DFT results

crystal; system; method; remark; surface energy [J/m²]
B2 MnNi(110) surface; 6.1 Å thick film; revPBE; doubtful: it includes the strain energy of another functional's geometry; 1.87